DFT results

InAlSe2 (I4/mcm), P substituting for Se, 1 in 16 by HSE06 (remark: doubtful: it includes the strain energy of another functional's geometry) => energy of substitution 1.85 eV
Sc8As3Se4 (C2/m), Sn substituting for As (site 2 of 2), 1 in 6 by HSE06 (remark: doubtful: it includes the strain energy of another functional's geometry) => energy of substitution 2.30 eV
orthorhombic Zr₃NbC₄ (Cmmm), substitutional Hf impurity at the Zr site (site 1 of 2), 1 in 12 by r2SCAN => energy of substitution -0.08 eV
Ti3GaC (C2/m), Ta substituting for Ti (next to 1 C), 1 in 18 by r²SCAN+rVV10 => energy of substitution 0.30 eV
monoclinic ruthenium(IV) oxide (C2/m), substitutional F impurity at the O site (site 1 of 3), 1 in 24 by r²SCAN+rVV10 (remark: doubtful: it includes the strain energy of another functional's geometry) => energy of substitution -0.49 eV
monoclinic Na₂Al₂SSe₃ (C2), substitutional Sn impurity at the Al site, 1 in 8 by MACE-MPA-0 (machine-learned potential) => energy of substitution 1.84 eV
monoclinic zinc sulphide (Cm), substitutional Ge impurity at the S site (site 4 of 5), 1 in 20 by HSE06 (remark: doubtful: it includes the strain energy of another functional's geometry) => energy of substitution 4.69 eV
Pd4In3Al (P4/mmm), Cd substituting for In (next to 1 Al, 5 In and 8 Pd), 1 in 12 by r2SCAN => energy of substitution 0.05 eV
C40 chromium disilicide, substitutional S impurity at the Si site, 1 in 18 by HSE06 (remark: doubtful: it includes the strain energy of another functional's geometry) => energy of substitution 3.42 eV
monoclinic Bi₃SbS₃Te₃ (Cm), substitutional As impurity at the S site (next to 3 Bi), 1 in 9 by rVV10 (remark: doubtful) => energy of substitution 1.19 eV
monoclinic NaLiH₂S₂ (C2), substitutional As impurity at the S site, 1 in 8 by SOGGA => energy of substitution 2.89 eV
hexagonal WSi2 (P6222), Co substituting for Si, 1 in 18 by PBEsol => energy of substitution 0.23 eV
orthorhombic Ag₃NbSe₂Te₂ (Cmm2), substitutional Zn impurity at the Ag site (site 2 of 2), 1 in 12 by SevenNet-0+D3(BJ) (machine-learned potential) => energy of substitution -0.95 eV
C15 ytterbium dialuminide, substitutional Si impurity at the Al site, 1 in 16 by HSE06 (remark: doubtful: it includes the strain energy of another functional's geometry) => energy of substitution 0.01 eV
zinc aluminate spinel (Fd3̄m), substitutional Pb impurity at the Zn site, 1 in 4 by MS0 (remark: doubtful: it includes the strain energy of another functional's geometry) => energy of substitution 4.02 eV
trigonal MgLa₃Al₂ (P3̄m1), substitutional Sr impurity at the La site (next to 4 Al and 4 Mg), 1 in 18 by PET-MAD-S 1.6 (machine-learned potential) => energy of substitution 0.36 eV